Calculated properties

Compound  Space group  System  Theory  Result
ordered In₀.₇₅Ga₀.₂₅Sb₀.₂₅As₀.₇₅  Amm2  -  r²SCAN  lowest zone-centre optic mode frequency (negative when imaginary) 43.49 cm^-1
BaPdCdGa  R3m  on the lattice of BaPdInGa  PET-MAD-S 1.6 (machine-learned potential)  lowest zone-centre optic mode frequency (negative when imaginary) 64.64 cm^-1
W-Co-Pt compound W₂CoPt  Pmm2  -  GGA-PBEsol  lowest zone-centre optic mode frequency (negative when imaginary) 94.49 cm^-1; electron-phonon interaction constant lambda 0.251; electronic mean free path ℓ at room temperature 9.123 nm
laitakarite (Bi₄Se₃)  -  +3% equibiaxial strain in (0001)  r²SCAN+D3(BJ)  lowest zone-centre optic mode frequency (negative when imaginary) 22.63 cm^-1
chalcopyrite zinc germanium arsenide  I-42d  -  PET-OMAD-S (machine-learned potential)  lowest zone-centre optic mode frequency (negative when imaginary) 67.04 cm^-1
γ′-trinickel aluminide  Pm-3m  -  LDA  lowest zone-centre optic mode frequency (negative when imaginary) 219.2 cm^-1
Mn-Ru-Pd-Al compound MnRuPdAl  F-43m  fixed MnRuNiAl cell  r²SCAN  lowest zone-centre optic mode frequency (negative when imaginary) 226.3 cm^-1
delafossite CoPtO₂  -  +3% equibiaxial strain in (10-10), other strain components zero  HSE  lowest zone-centre optic mode frequency (negative when imaginary) 162.6 cm^-1